DFT results

compound	space group	case	theory	remark	CBM depth below vacuum [eV]
CeLi₂N₂	P-3m1, #164	(10-11)-oriented surface, 8.0 Å thick layer	r2SCAN meta-GGA	-	1.84
fluorite-type RaF₂	-	(110)-oriented surface, 6.7 Å thick layer	HSE06 hybrid DFT	-	0.71
TeSe2	-	sheet	DFT-LDA	-	3.79
β-NaN₃	-	(10-10)-oriented surface, 6.3 Å thick layer	rev-vdW-DF2	-	3.05
Cd₄PbTe₅	Imm2, #44	(100)-oriented surface, 6.9 Å thick layer	DFT-LDA	-	4.09
Sr3Cu2O5	Immm	(010) surface, 3.9 Å film	HSE06 hybrid DFT	-	3.43
In2Ti2O7	C2/m	(110) surface, 15.6 Å film	HSE06 hybrid DFT	-	3.60
BaAlSiF	P4/nmm	(100) surface, 12.6 Å film	SCAN+rVV10	-	3.25
TlI₃	Pnma, #62	(001)-oriented surface, 19.1 Å thick layer	r2SCAN meta-GGA	-	4.51
YK₂O₆I	Fm-3m, #225	(110)-oriented surface, 11.6 Å thick layer	HSE06 hybrid DFT	-	3.03
Ca2GaGeAs	P21/m	(010) surface, 4.1 Å film	r2SCAN+D3(BJ)	-	2.17
Ga₂InAsSb₂	Cm, #8	(010)-oriented surface, 6.5 Å thick layer	GAM	-	4.26
CoCl3	-	neutral Co vacancy in a sheet, 32-atom cell	GGA-PBEsol	-	6.64
CoAc₄Cl₅	Immm, #71	(100)-oriented surface, 8.0 Å thick layer	vdW-DF2	-	3.15
GaSF	R3m, #160	two-dimensional (2D) nanosheet, number of layers: 1	rVV10	doubtful	4.00
WMoO6	Pm	sheet, 2 layers	HSEsol	doubtful	6.83
BiAsSe₃	R3m, #160	two-dimensional (2D) nanosheet, layer count 2	mBEEF	doubtful	5.19
ordered Cd₀.₅Hg₀.₅S	P-4m2, #115	(100)-oriented surface, 18.6 Å thick layer	SCAN+rVV10	-	5.07
1T-HfS₂	-	two-dimensional (2D) nanosheet, number of layers: 1	rev-vdW-DF2	-	5.30
double perovskite NbInSr₂O₆	P2₁/c, #14	(010)-oriented surface, 5.8 Å thick layer	r2SCAN+D3(BJ)-ATM	-	1.72
AlAgSe₂	R-3m, #166	(11-20)-oriented surface, 5.6 Å thick layer	HSE06 hybrid DFT	-	3.97
GaNiO₃	R-3, #148	(110)-oriented surface, 8.0 Å thick layer	HSE03	-	7.24
Ga₃TeSeS	Cm, #8	two-dimensional (2D) nanosheet, number of layers: 1	PBEsol+D3(BJ)	doubtful	3.84
AgNa₂Cl₃	I4/mmm, #139	(001)-oriented surface, 8.3 Å thick layer	N12-SX	-	2.14